Computed values

PBEsol predicts that Al_Ge in zinc-blende Ge0.5Si0.5 (ordered cell, defect charge -1) has an interatomic separation r(Al-Si) for the 4 Si atoms closest to Al of 2.42 Å and a k_stretch(Al–Si) for the 4 nearest Si atoms of 7.4 eV/Å².

HSE06 gives Al_Si in Si (silicon) (charge state -1) an interatomic separation r(Al-Si) for the 4 Si atoms closest to Al of 2.41 Å and a k_stretch(Al–Si) for the 4 nearest Si atoms of 7.8 eV/Å².